Si dangling bond with C, C, N back bonds plus an extra S, near the interface of nitrided SiO2 and 4H-SiC(11-20), 0.7 Å into the 4H-SiC from interface 2; r2SCAN meta-GGA (remark: one site in one model; one charge is only metastable; a lower structure may be missing; the same calculation in HSE06 missed its lab check); transition level above valence band of 4H-SiC (+1/0): -0.25 eV